Simulation summary

- sphalerite (zinc sulfide), oxygen interstitial defect: r2SCAN with HSE06 band edges (remark: a lower state may be missing) highest stable charge q 1 e, lowest charge state that is stable -2 e
- Al$_4$Sb$_3$As in P$\bar{4}$3m, potassium interstitial defect, an ordered alloy: DD-RSH-CAM (remark: a lower state may be missing; this method missed its lab check) highest stable charge q 1 e, lowest charge state that is stable 0.00 e
- ZrSiO4 in I41/amd, W on Si's site: HSE06 (remark: a further charge may be stable) highest stable charge q 2 e
- Al$_7$GaN$_8$ in Cm, substitutional boron impurity at the gallium site, an ordered alloy: DD-RSH-CAM highest stable charge q 1 e
- rhombohedral aluminum fluoride, potassium interstitial defect: HSE06 (remark: a lower state may be missing; a further charge may be stable; this method missed its lab check) highest stable charge q 1 e, lowest charge state that is stable 0.00 e
- cubic gallium phosphide, substitutional manganese impurity at the gallium site: r2SCAN with HSE06 band edges (remark: a further charge may be stable; this method missed its lab check) highest stable charge q 0.00 e, lowest charge state that is stable -1 e
- 2H-molybdenum ditelluride in P6$_3$/mmc, gold interstitial defect: HSE06 (remark: a lower state may be missing; a further charge may be stable; this method missed its lab check) highest stable charge q 1 e, lowest charge state that is stable -1 e
- Al$_3$InAs$_4$ in P$\bar{4}$3m, cobalt interstitial defect, an ordered alloy: HSE06 (remark: a lower state may be missing; a charge may not be stable; this method missed its lab check) highest stable charge q 2 e
- Ga3AlP4 in P-43m, interstitial Ag, an ordered alloy: HSE06 (remark: a lower state may be missing; this method missed its lab check) highest stable charge q 1 e, lowest charge state that is stable -1 e
- cubic cadmium telluride, substitutional titanium impurity at the cadmium site: HSE06 (remark: this method missed its lab check) highest stable charge q 1 e, lowest charge state that is stable 0.00 e
- rhombohedral lithium niobate in R3c, substitutional indium impurity at the niobium site: r2SCAN with HSE06 band edges (remark: a further charge may be stable) highest stable charge q 0.00 e
- zinc-blende ZnSe in F$\bar{4}$3m, substitutional iodine impurity at the selenium site: r2SCAN with HSE06 band edges (remark: a further charge may be stable; this method missed its lab check) highest stable charge q 1 e, lowest charge state that is stable 0.00 e
- Ta$_3$N$_5$ (tantalum(V) nitride) in Cmcm, substitutional barium impurity at the tantalum site, on the 4c site with 6 N neighbours at a mean 2.08 Å: r2SCAN with HSE06 band edges highest stable charge q 1 e, lowest charge state that is stable -3 e
- Aurivillius-phase strontium bismuth tantalate in Cmc2$_1$, substitutional calcium impurity at the bismuth site: HSE06 (remark: not checked against measurements) highest stable charge q 1 e, lowest charge state that is stable -1 e
- HfZrO4 in Cmmm, K on Zr's site: HSE06 highest stable charge q 1 e, lowest charge state that is stable -3 e
- tetragonal lead titanate, substitutional gold impurity at the lead site: HSE06 highest stable charge q 1 e, lowest charge state that is stable -1 e
- Zn$_2$SnO$_4$ (zinc orthostannate) in P4$_1$22, substitutional molybdenum impurity at the zinc site, on the 4a site with 6 O neighbours at a mean 2.13 Å: DD-RSH-CAM (remark: a lower state may be missing; a further charge may be stable) highest stable charge q 4 e, lowest charge state that is stable 0.00 e
- AlGaSb$_2$ in P$\bar{4}$m2, substitutional manganese impurity at the aluminum site, an ordered alloy: DD-RSH-CAM (remark: this method missed its lab check) highest stable charge q 0.00 e, lowest charge state that is stable -1 e
- cubic lanthanum oxide, substitutional calcium impurity at the lanthanum site, on the 24d site with 6 O neighbours at a mean 2.45 Å: HSE06 (remark: a charge may not be stable; not checked against measurements) highest stable charge q 2 e
- MgZn7Se8 in F-43m, Ag on Zn's site, an ordered alloy, on the 4b site with 4 Se neighbours at a mean 2.47 Å: DD-RSH-CAM (remark: a further charge may be stable; this method missed its lab check) highest stable charge q 0.00 e, lowest charge state that is stable -1 e
- Al$_2$SbAs in P$\bar{4}$m2, hydrogen interstitial defect, an ordered alloy: HSE06 (remark: a lower state may be missing) highest stable charge q 1 e, lowest charge state that is stable -1 e
- galena (PbS) in Fm-3m, interstitial Mo: DD-RSH-CAM (remark: a lower state may be missing; a charge may not be stable; a further charge may be stable; this method missed its lab check) highest stable charge q 4 e
- Si$_2$CN$_4$ (silicon carbodiimide nitride) in Aea2, manganese interstitial defect: DD-RSH-CAM (remark: a lower state may be missing; this method missed its lab check) highest stable charge q 2 e
- ZnMgSe$_2$ in P$\bar{4}$m2, substitutional bismuth impurity at the zinc site, an ordered alloy: r2SCAN+rVV10 with HSE06 band edges (remark: a further charge may be stable) highest stable charge q 1 e, lowest charge state that is stable -1 e